compound & symmetry & functional & result \\
\hline
Sr2Zn3Al5 & P-4m2 & r2SCAN meta-GGA & shortest Zn–Al distance 2.58 Å; nearest-neighbour Zn–Zn distance 2.60 Å; nearest-neighbour Al–Al distance 2.69 Å; shortest Sr–Al distance 3.31 Å \\
LiY5Se8 & F-43m & r²SCAN+rVV10 & shortest Li–Se distance 2.63 Å; shortest Y–Se distance 2.72 Å \\
PuMgBe2H8 & P-3 & r2SCAN meta-GGA & shortest Be–H distance 1.42 Å; shortest Mg–H distance 1.91 Å; shortest Pu–H distance 2.47 Å \\
RbNaAg2Se2 & P-3m1 & r²SCAN+rVV10 & shortest Ag–Se distance 2.63 Å; shortest Na–Ag distance 3.05 Å; shortest Rb–Se distance 3.53 Å \\
Ca3Pt3Tl2Pb & Amm2 & r2SCAN meta-GGA & shortest Pt–Pb distance 2.84 Å; shortest Pt–Tl distance 2.87 Å; shortest Ca–Pt distance 3.08 Å \\
Cs2TlGa3F12 & R-3m & r2SCAN meta-GGA & shortest Ga–F distance 1.82 Å; shortest Tl–F distance 2.75 Å; shortest Cs–F distance 2.97 Å \\
Y2Ir4GaSn3 & P-4m2 & r2SCAN meta-GGA & shortest Ir–Sn distance 2.55 Å; shortest Ir–Ga distance 2.59 Å; shortest Y–Sn distance 3.30 Å \\
DyH2Br & R-3m & r²SCAN+rVV10 & shortest Dy–H distance 2.16 Å; shortest Dy–Br distance 2.89 Å \\
HfAu6Zn6 & P6/mmm & r2SCAN meta-GGA & nearest-neighbour Zn–Zn distance 2.59 Å; shortest Au–Zn distance 2.69 Å; shortest Hf–Au distance 2.98 Å \\
Tl2CaMgBr6 & R-3 & r²SCAN+rVV10 & shortest Mg–Br distance 2.65 Å; shortest Ca–Br distance 2.85 Å; shortest Tl–Br distance 3.29 Å \\
Ta3V8Au & P3m1 & r2SCAN meta-GGA & nearest-neighbour V–V distance 2.45 Å; shortest Ta–V distance 2.90 Å; shortest V–Au distance 2.91 Å \\
La6PtSe2S3 & C2/m & r²SCAN+rVV10 & shortest La–S distance 2.91 Å; shortest La–Pt distance 2.92 Å; shortest La–Se distance 3.02 Å \\